Computed values

Q: What does r²SCAN with HSE06 band edges give for B on C's site in 4H-SiC in P63mc (on the 2a site with 4 Si neighbours at a mean 1.89 Å, in the growth that favours it most, with chemical potentials relative to the elements of -0.06 eV for B and -0.59 eV for C) (remark: not checked against measurements)?
A: The ΔEf(q = 0) with the Fermi energy at the VBM is 2.03 eV, the ΔEf(q = -1) with the Fermi energy at the VBM is 2.88 eV and the formation energy with the Fermi level at midgap is 1.31 eV.